Within r2SCAN+rVV10, amorphous In74W18Zn8 oxide (remark: a learned potential made the glass) is found to have a phonon heat capacity Cv(500 K) in the harmonic approximation of 0.406 J/(g K) and a phonon heat capacity Cv(600 K) in the harmonic approximation of 0.419 J/(g K). amorphous As20Ge14Se66 was studied in r2SCAN+rVV10 (remark: a learned potential made the glass), where its phonon heat capacity Cv(500 K) in the harmonic approximation equals 0.316 J/(g K) and its phonon heat capacity Cv(600 K) in the harmonic approximation equals 0.318 J/(g K). Within DFT (r2SCAN), Ni_i in amorphous Si36.36O45.45N18.18 (mean over sites, Fermi level at the valence band's top, against fcc Ni) (remark: the same calculation in HSE06 failed its lab check in oxides; a learned potential made the glass) is found to have a ΔEf (charge state +2) of 0.72 eV, a ΔEf (charge state +1) of 0.84 eV and a ΔEf (charge state 0) of 2.83 eV. Within DFT (r2SCAN), amorphous 46.2SnO2–32.4ZnO–15.6In2O3–5.8GeO2 (mol%) (remark: a learned potential made the glass) is found to have a static dielectric constant ε0 of 15.362. amorphous 30.1La2O3–49.6HfO2–20.3Al2O3 (mol%) was studied in r2SCAN+rVV10 (remark: a learned potential made the glass), where its phonon heat capacity Cv(500 K) in the harmonic approximation equals 0.401 J/(g K) and its phonon heat capacity Cv(600 K) in the harmonic approximation equals 0.414 J/(g K). amorphous 70.1ZrO2–14.9Al2O3–14.9Sc2O3 (mol%) was studied in r2SCAN+rVV10 (remark: a learned potential made the glass), where its phonon heat capacity Cv(500 K) in the harmonic approximation equals 0.646 J/(g K) and its phonon heat capacity Cv(600 K) in the harmonic approximation equals 0.670 J/(g K). Co62Cr20Si18 glass was studied in DFT (r2SCAN) (remark: a learned potential made the glass; some cells are partly ordered), where its phonon heat capacity Cv(500 K) in the harmonic approximation equals 0.462 J/(g K) and its phonon heat capacity Cv(600 K) in the harmonic approximation equals 0.467 J/(g K). Within r2SCAN with HSE06's shift, amorphous Sb55As9Se19Te17 (remark: a learned potential made the glass; this method failed a lab check: Tauc gap, between like materials) is found to have a calculated optical band gap (Tauc) of 0.315 eV.